When 1T-NbTe2 in P-3m1 is calculated with r2SCAN+rVV10, the exfoliation energy is 24.3 meV/Å². We ran r²SCAN on monoclinic NaScSnO4 in P2_1/c and found that its formation energy is -2.59 eV per atom. When orthorhombic Sr2Ni2ScO4Cl2F in Cmcm is calculated with r2SCAN+rVV10, the holes' least distance to the next band, among the states near their edge is 0.12 eV, the hole mass in the lightest direction is 0.95 mₑ, the distance from the holes' edge to the other spin's is 0.00 eV and the holes' distance to the next band at their edge is 0.20 eV. We ran r2SCAN+U on triclinic NiAl4GeO9 in P-1 and found that its density is 4.79 g/cm³ and its energy above competing phases is 45 meV/atom. We ran r²SCAN on hexagonal La15Ge9O in P6_3mc and found that its density is 6.27 g/cm³, its energy above competing phases is 33 meV/atom, its cohesive energy is 4.90 eV/atom and its states at Fermi level is 0.58 per eV per atom. When interstitial He in rutile HfO2 in P42/mnm is calculated with r²SCAN, the binding energy of one added He atom is -1.52 eV and the volume that one added He atom takes up is 1.6 Å³. When a neutral vacant N site in rhombohedral Th5N6F2 in R-3m (under nitrogen-rich conditions) is calculated with r²SCAN, the formation energy is 4.17 eV. We ran r²SCAN on the (10-10) surface of hexagonal Al2GeC in P6_3/mmc and found that its work function is 3.81 eV. When orthorhombic Hf5As4 in Cmce is calculated with r²SCAN, the volume is 18.9 Å³ per atom. When P on S's site in sulvanite-type Cu3TaS4 in P-43m is calculated with the study of a defect in DD-RSH-CAM (with r2SCAN's lattice and size correction), the defect's donor level by DD-RSH-CAM, below the conduction-band bottom is 3.32 eV, the defect's acceptor level by DD-RSH-CAM, above the valence-band top is 1.31 eV and the defect's deepest level by DD-RSH-CAM, from the nearer band edge is 1.31 eV. When the (101) surface of SrCa2AlO4F in I4/mcm is calculated with r²SCAN, the ionization energy is 5.70 eV. When monoclinic Y7Cu16MoO32 in C2 is calculated with r2SCAN+U, the volume is 10.7 Å³ per atom. We ran r2SCAN+rVV10 on monoclinic W2SiS6 in P2 and found that its formation energy is -0.83 eV per atom. We ran HSE06 on orthorhombic LaBiAl2O6 in Imm2 and found that its calculated band gap is 4.78 eV. We ran DD-RSH-CAM with spin-orbit coupling on chalcopyrite BeSiAs2 in I-42d and found that its calculated band gap is 1.58 eV. We ran r²SCAN on the (110) surface of BN in F-43m and found that its ionization energy is 6.08 eV. When the (0001) surface of trigonal AlSi3C3NF in P-3m1 is calculated with band alignment in G0W0 (on r2SCAN's bands), the ionisation energy by G0W0 at the most stable face is 10.62 eV and the electron affinity by G0W0 is 8.26 eV. We ran r2SCAN+rVV10 on the (111) surface of cubic K3TaTe4 in I-43m and found that its surface energy is 0.36 J/m². We ran r²SCAN on the (110) surface of tetragonal TlGaTi4O10 in I4/m (remark: may be polar) and found that its surface energy is 0.90 J/m². When Ba3AgRu2O9 in P63/mmc is calculated with r²SCAN, the volume is 14.7 Å³ per atom. We ran r2SCAN+rVV10 on NaAlSiTeSe2S in P1 and found that its volume is 27.2 Å³ per atom. When Ce2MnN3 in Immm is calculated with r2SCAN+rVV10, the bulk modulus is 159 GPa. We ran r²SCAN on rhombohedral CdAl4P4Se in R3m and found that its density is 3.22 g/cm³, its energy above competing phases is 32 meV/atom and its cohesive energy is 3.87 eV/atom. We ran r²SCAN on tetragonal MnFeCo4Si2 in P4/mmm and found that its magnetic moment is 1.38 μB per atom. In experiments on Co2Fe0.5Mn0.5Si (alloy, Heusler, Fm-3m), the saturation moment per atom is 1.38 μB (epitaxial film, SQUID magnetometry). When rhombohedral Lu15In4HfN20 in R3m (compare: mixture) is calculated with PBEsol against the same mixture relaxed again, the energy in PBEsol above the mixture of its competing phases is 37 meV per atom. We ran r²SCAN on tetragonal TaW2Pt in P4/nmm and found that its density is 18.97 g/cm³, its cohesive energy is 7.72 eV/atom and its states at Fermi level is 0.305 per eV per atom. We ran r2SCAN+rVV10 on tetragonal CdInP2 in P-4m2 and found that its calculated band gap is 0.00 eV. We ran PBEsol on rhombohedral CeHf6N9 in R-3 and found that its formation energy is -1.67 eV per atom. When orthorhombic La3NTe in Pnma is calculated with r2SCAN+rVV10, the density is 6.91 g/cm³, the energy above competing phases is 32 meV/atom, the cohesive energy is 5.37 eV/atom and the states at Fermi level is 0.57 per eV per atom. When tetragonal GaTiO3F in P4_2/m (face: (6 6 1)) is calculated with a learned potential, on slabs that it relaxed and DFT didn't, the mean surface energy of the equilibrium shape, from slabs that a learned potential relaxed and DFT didn't is 0.65 J/m², the share of the equilibrium shape on its main form of face, from slabs that a learned potential relaxed and DFT didn't is 82 %, the flatness of the equilibrium shape, from slabs that a learned potential relaxed and DFT didn't is 1, the elongation of the equilibrium shape, from slabs that a learned potential relaxed and DFT didn't is 2.83, the sphericity of the equilibrium shape, from slabs that a learned potential relaxed and DFT didn't is 0.76 and the share of the equilibrium shape on {661}, from slabs that a learned potential relaxed and DFT didn't is 0.00 %. When the H interstitial in tetragonal CuMgHgAlTe4 in I-4 is calculated with the study of a defect (r2SCAN, against HSE06's band edges), the defect's formation energy in mid-gap, under the growth that favours it is 1.76 eV. When the (201) surface of orthorhombic CuInTe2 in P2_12_12_1 is calculated with r2SCAN+rVV10 (remark: may be polar), the surface energy is 0.41 J/m².